{"formula": "Mn2NiO3", "sg": "P-3m1", "case": "-0.8% uniaxial strain along [0001]", "xc": "DFT-PBEsol", "remark": "doubtful", "mean strain normal to the load axis [%]": -0.067}